Computed values

TiHfN in Pmn2₁, orthorhombic, (100) face, 7.8 Å film by DFT (LDA) => electronic density of states near the Fermi level (within about 0.2 eV) 0.799 states/eV per atom
chalcopyrite CdGeAs2 in I-42d, (110) surface, 4.2 Å film by MS2 => ionization energy 5.46 eV
MoTiN₂ in P-3m1, trigonal by DFT-PBEsol => mean atomic volume 9.6 Å³ per atom
In2B in Pnnm, (001) surface, 9.5 Å film by DFT-PBE => nearest-neighbor distance averaged over all atoms 2.323 Å, slab thickness between the outermost nuclei 8.034 Å, shortest interatomic contact 2.299 Å
GeBiSb₃Te₇ in P3m1, trigonal, neutral Bi_Te defect (site 6 of 7), 36-atom cell, from the pure elements by SevenNet-0 (machine-learned potential) (remark: doubtful: it includes the strain energy of another functional's geometry) => defect formation energy 0.80 eV
ZrHf₂S₆, neutral Va_S defect (next to 2 Hf and 1 Zr) in a sheet, 27-atom cell, from the pure elements by DFT (LDA) (remark: doubtful: it includes the strain energy of another functional's geometry) => defect formation energy 3.39 eV
TiMnAsSb in P3m1, trigonal, (11-20) face, 5.6 Å film by MACE-MPA-0 (machine-learned potential) => surface formation energy 1.18 J/m2
NiAl₃ (nickel trialuminide) in R-3m, rhombohedral, (11-20) face, 8.6 Å film by r2SCAN+rVV10 => computed band gap 0.00 eV; vs experiment: bulk NiAl3 (Pnma): band gap 0 eV (metallic, no gap)
Ti₃TaSi₄ in Pmmm, orthorhombic by DFT-PBEsol => electronic density of states near the Fermi level (within about 0.4 eV) 0.586 states/eV per atom
MgCd3S2Te2 in R3m, (11-20) surface, 8.7 Å film by DFT-PBEsol => nearest-neighbor distance averaged over all atoms 2.566 Å, slab thickness between the outermost nuclei 7.532 Å, shortest interatomic contact 2.378 Å
AlInN₂ in Pmn2₁, orthorhombic, (100) face, 9.9 Å film by HSE06@PBE => ionization energy 6.35 eV
Ti₃Zr₂N₅ in R-3m, rhombohedral, O_N defect (next to 6 Ti), 6.67% O by DFT-r2SCAN => electronic density of states near the Fermi level (within about 0.4 eV) 0.383 states/eV per atom
Cd2HgTe3 in I-4m2, (100) surface, 7.1 Å film by DFT (LDA) => ionization energy 5.35 eV
Sn₃TiS₇Se in Cm, monoclinic, Bi_Sn defect (next to 6 S), 1 in 6 by revTPSS (remark: doubtful: it includes the strain energy of another functional's geometry) => energy of substitution 1.15 eV
GdLiSe₂ in R-3m, rhombohedral, neutral Gd_Li defect, 28-atom cell, from the pure elements by r2SCAN+D4 (remark: doubtful: it includes the strain energy of another functional's geometry) => defect formation energy -0.44 eV
AlInCu₂O₄ in R-3m, rhombohedral by DFT-PBEsol => C33 451.1 GPa, C44 24.93 GPa, Poisson's ratio (Voigt–Reuss–Hill average) 0.355, longitudinal sound speed in the polycrystalline material 6.072 km/s, polycrystalline transverse sound velocity 2.878 km/s, Debye temperature from elastic constants 423.9 K
SnZnAsSb in R3m, rhombohedral, (11-20) face, 10.6 Å film by PBE+D3(BJ) => ionization energy 4.80 eV
LiGaS₂ (lithium gallium sulfide) in R3m, rhombohedral, (11-20) face, 5.4 Å film by DFT-PBE => ionization energy 6.08 eV
NbSe₂Br₂ in C2/m, monoclinic by PBE+D3(BJ) => ΔEf -0.87 eV atom⁻¹
Zn₂Cd₃S₄Te in Cm, monoclinic by DFT (LDA) => computed largest gap near EF 0.240 eV, computed energy separation between the highest filled and lowest empty states 0.240 eV
Fe₄AsP in P4mm, tetragonal by rev-vdW-DF2 (remark: not the ground state) => electronic density of states near the Fermi level (within about 0.4 eV) 1.025 states/eV per atom, spin polarization ratio near the Fermi energy -52.20 %, largest local spin magnetic moment μ_spin 2.291 μ_B
PtTe in R-3m, rhombohedral, (10-11) face, 6.8 Å film by DFT-PBEsol => surface formation energy 0.67 J/m2
NiRuSi₂ in P4/mmm, tetragonal, (110) face, 6.2 Å film by DFT-PBEsol => nearest-neighbor distance averaged over all atoms 2.421 Å, slab thickness between the outermost nuclei 4.232 Å, shortest interatomic contact 2.367 Å
GeSiO₄ in P2₁, monoclinic, (001) face, 14.1 Å film by DFT-r2SCAN => computed minimum direct energy gap 3.502 eV